{"compound": "bare copper(111)", "system": "reaction Ru(EtCp)2 → Ru(EtCp)* + EtCp* (Ru(EtCp)2 = bis(ethylcyclopentadienyl)ruthenium) at a full inhibitor layer of methanesulfonic acid (bound by MeSO3H → CH3SO3* + ½ H2; 5.4 per nm²), less one molecule per cell,, 1.48 nm² supercell", "method": "optB88-vdW//r²SCAN+rVV10", "remark": "not checked against measurements; a surface atom is drawn up, over an unknown barrier; from a constrained structure, not a true saddle; the inhibitors move aside, over an unknown barrier; the reference layer relaxed to a lower form", "transition-state energy relative to the separated reactants [eV]": 1.61, "activation barrier relative to the adsorbed state [eV]": 2.62, "TS energy on the inhibited surface relative to that on the uninhibited surface, each at its best site [eV]": 1.84}